Computed values

r2SCAN predicts that Ti₂Cr₂CN (Imma, #74) has an average nearest-neighbor distance around C (CN = 6) of 2.088 Å.